SrCu9Ge4 [I4/mcm] by r2SCAN -> real part of the dielectric constant at a wavelength of 633 nm -8.6, Im(ε) at 633 nm 32
Zn16AgMg2 [R3m, #160] by r2SCAN -> real part of the dielectric constant at a wavelength of 633 nm -24, Im(ε) at 633 nm 34
Mn2CrSbN [P4/mmm, #123] by r2SCAN -> real part of the dielectric constant at a wavelength of 633 nm 8.0, Im(ε) at 633 nm 23
TlPd5P [P4/mmm, #123] by r2SCAN -> real part of the dielectric constant at a wavelength of 633 nm -5.8, Im(ε) at 633 nm 24
GaFe [R-3m, #166] by r2SCAN -> real part of the dielectric constant at a wavelength of 633 nm -5.7, Im(ε) at 633 nm 27
Pd4Ca2GeP3 [P-4m2, #115] by r2SCAN -> real part of the dielectric constant at a wavelength of 633 nm -8.5, Im(ε) at 633 nm 11
InRu3Zr2 [P4/mmm, #123] by r2SCAN -> real part of the dielectric constant at a wavelength of 633 nm 13, Im(ε) at 633 nm 20
Sr2MgAg3Sb4 [P-4m2] by r²SCAN+rVV10 -> real part of the dielectric constant at a wavelength of 633 nm 13, Im(ε) at 633 nm 7.3
Ga6Cu6Ca [Immm, #71] by r2SCAN -> real part of the dielectric constant at a wavelength of 633 nm -9.8, Im(ε) at 633 nm 27
Ga3Cu2Y3 [Cmcm, #63] by r2SCAN -> real part of the dielectric constant at a wavelength of 633 nm -3.5, Im(ε) at 633 nm 13
Al3FeMn2 [P4/mmm, #123] by r2SCAN -> real part of the dielectric constant at a wavelength of 633 nm -1.6, Im(ε) at 633 nm 22
CrVC2 [R-3m, #166] by r2SCAN -> real part of the dielectric constant at a wavelength of 633 nm 9.0, Im(ε) at 633 nm 28
Cu9Mg2Sm [P6_3/mmc, #194] by r2SCAN -> real part of the dielectric constant at a wavelength of 633 nm -14, Im(ε) at 633 nm 8.8
Zn4Cu2Pd [I4/mmm, #139] by r2SCAN -> real part of the dielectric constant at a wavelength of 633 nm -19, Im(ε) at 633 nm 6.0
GaIn2Mg3 [Cmmm, #65] by r2SCAN -> real part of the dielectric constant at a wavelength of 633 nm -20, Im(ε) at 633 nm 35
SnGaLa [P3m1, #156] by r2SCAN -> real part of the dielectric constant at a wavelength of 633 nm 7.9, Im(ε) at 633 nm 19
Pt5MgAs [P4/mmm, #123] by r2SCAN -> real part of the dielectric constant at a wavelength of 633 nm -3.0, Im(ε) at 633 nm 43
RhNb4Ta3 [P4/mmm, #123] by r2SCAN -> real part of the dielectric constant at a wavelength of 633 nm -12, Im(ε) at 633 nm 23
Cu2Pt5Pd5 [C2/m, #12] by r2SCAN -> real part of the dielectric constant at a wavelength of 633 nm -20, Im(ε) at 633 nm 21
AlMn6Si [P4/mmm, #123] by r2SCAN -> real part of the dielectric constant at a wavelength of 633 nm 1.2, Im(ε) at 633 nm 22
Pt3Ge [Imma, #74] by r2SCAN -> real part of the dielectric constant at a wavelength of 633 nm 8.8, Im(ε) at 633 nm 37
Ag2GaAl [Pmm2] by r2SCAN -> real part of the dielectric constant at a wavelength of 633 nm -21, Im(ε) at 633 nm 24
ZnPd2Ba [Pmmn, #59] by r2SCAN -> real part of the dielectric constant at a wavelength of 633 nm -3.8, Im(ε) at 633 nm 11
Sc5CP2 [Pbam, #55] by r2SCAN -> real part of the dielectric constant at a wavelength of 633 nm 2.8, Im(ε) at 633 nm 8.9